Calculated properties

- β-manganese dioxide (space group #136): r2SCAN net magnetization 0.0 μB/atom
- C16H20B2N2 (space group #2): G0W0 with the Bethe-Salpeter equation (from r²SCAN) (remark: estimated for the indirect exciton, with the direct one at 3.28 eV) calculated optical energy gap from BSE on top of G0W0 3.08 eV
- FeMnGdO5 (space group #55), (201)-oriented surface: r2SCAN E_surf 1.2 J/m^2
- ScB4 (space group #127): r2SCAN bulk modulus 183 GPa
- hafnium titanate (space group #60): r2SCAN calculated minimum direct energy gap 3.46 eV
- CaFe2O4-type AlNaGeO4: HSE06 volume 9 Å³/atom
- Pd9FeO10 (space group #10): r²SCAN+U D_calc 7.80 g/cc, formation energy with respect to competing phases 44 meV per atom, density of states at the Fermi energy 0.16 per eV per atom
- KBaCu2Sb2 (space group Pnnm), (021) surface: r²SCAN+rVV10 electron work function 3.8 eV